DFT results

We ran r2SCAN+U on a (013)-oriented surface of MgNiMnF6 (#33) and found that its surface energy is 0.71 J/m².